DFT results

crystal  space group  system  method  remark  result
wurtzite GaN  #186  substitutional In impurity at the Ga site paired with interstitial H, ground-state structure at each charge state q  DFT-r2SCAN  not checked against measurements  relaxation volume of the defect with charge +1, electron chemical potential at the VBM 11.0 Å^3; relaxation volume for q = +1, EF at the CBM 16.7 Å^3; ∂E^f/∂ε_biax, (001) plane, tensile ε > 0, q = +1, EF = VBM -221 meV/%; minimum ∂E_form/∂ε over orientations, uniaxial tension along [100] with lateral relaxation, charge state +1, Fermi level at Ev -105 meV/%; max ∂E_form/∂ε for [100] uniaxial stress, tension positive, maximum taken over orientations, charge state q = +1, εF = VBM -59 meV/%
cubic ZnS  -  substitutional Al impurity at the Zn site paired with a vacant S site, ground-state structure at each charge state q  DFT-HSE06  the pair may not be bound; not checked against measurements  relaxation volume of the defect with charge +1, electron chemical potential at the VBM -6.5 Å^3; relaxation volume for q = +1, EF at the CBM 3.6 Å^3; (dE_f/dε_∥)_min over orientations, (001) biaxial strain, tension positive, q = +1, EF = E_VBM 3 meV/%; maximum dE_f/dε over defect orientations for biaxial tensile strain in the (001) plane, q = +1, EF at the VBM 69 meV/%; minimum ∂E_form/∂ε over orientations, uniaxial tension along [110] with lateral relaxation, charge state +1, Fermi level at Ev -5 meV/%; max ∂E_form/∂ε for [110] uniaxial stress, tension positive, maximum taken over orientations, charge state q = +1, εF = VBM 70 meV/%
alpha-Al2O3  R-3c  interstitial Fe, in its lowest form at each charge  DD-r2SCAN  the spin is unsure; not checked against measurements  relaxation volume of the defect with charge +2, electron chemical potential at the VBM 10.4 Å^3; relaxation volume for q = +2, EF at the CBM 26.5 Å^3; ∂E^f/∂ε_biax, (001) plane, tensile ε > 0, q = +2, EF = VBM 29 meV/%; dE_f/dε (uniaxial stress ∥ [100], tensile ε > 0, q = +2, EF = E_VBM) 10 meV/%
orthorhombic TiSi (titanium silicide)  #62  Iᵢ diffusion, resting state I_Si plus kicked-out Si, rate-limiting saddle of three-dimensional migration, CN = 3 Si + 4 Ti, off-lattice host Ti  DFT-r2SCAN  rough, from a coarse k-mesh  relaxation volume 38.4 Å^3
bixbyite In₂O₃  #206  substitutional Ag impurity at the In site, ground-state structure at each charge state q  DFT-r2SCAN  not checked against measurements  V_rel (q = 0) 1.1 Å^3; lowest (most negative or least positive) strain derivative of the formation energy among defect orientations, (001) biaxial tension, q = 0 -35 meV/%; maximum dE_f/dε over defect orientations for biaxial tensile strain in the (001) plane, charge state 0 6 meV/%; lowest slope of formation energy vs. tensile strain among defect orientations, uniaxial stress along [110], charge 0 -53 meV/%; rate of change of the formation energy with uniaxial-stress tensile strain along [110], q = 0, highest value over orientations 57 meV/%
HfO2  Pca21  Mg on Hf's site next to Y on Hf's site, in its lowest form at each charge  DFT-HSE06  the pair may not be bound; not checked against measurements  relaxation volume of the defect with charge -3, electron chemical potential at the VBM 10.6 Å^3; relaxation volume for q = -3, EF at the CBM 6.4 Å^3; ∂E^f/∂ε_biax, (001) plane, tensile ε > 0, q = -3, EF = VBM -177 meV/%; dE_f/dε (uniaxial stress ∥ [100], tensile ε > 0, q = -3, EF = E_VBM) 4 meV/%
hexagonal TaN (tantalum nitride)  #187  Arᵢ diffusion, in its equilibrium configuration Ar kicks out a host N and occupies its site, at the rate-limiting transition state for 3D diffusion, Ar coordinated by 3 N and 4 Ta, host N displaced off-lattice  DFT-r2SCAN  rough, from a coarse k-mesh  relaxation volume 21.4 Å^3
4H-SiC  P63mc  Mg on Si's site next to P on C's site, in its lowest form at each charge  DD-r2SCAN  the spin is unsure; not checked against measurements  relaxation volume of the defect with charge +1, electron chemical potential at the VBM 17.1 Å^3; relaxation volume for q = +1, EF at the CBM 17.6 Å^3; ∂E^f/∂ε_biax, (001) plane, tensile ε > 0, q = +1, EF = VBM -586 meV/%; minimum ∂E_form/∂ε over orientations, uniaxial tension along [100] with lateral relaxation, charge state +1, Fermi level at Ev -240 meV/%; max ∂E_form/∂ε for [100] uniaxial stress, tension positive, maximum taken over orientations, charge state q = +1, εF = VBM -222 meV/%